Simulation summary

Crystal	Symmetry	Case	Theory	Remark	Effective elastic modulus of the slowest sound wave at a compressive strain of 12% [GPa]	Effective elastic modulus of the slowest sound wave at a compressive strain of 14% [GPa]
MoSi2	I4/mmm	C11b structure, in compression along [100], other stresses relaxed	DFT-r2SCAN	past the first instability in r2SCAN	101.3	67.5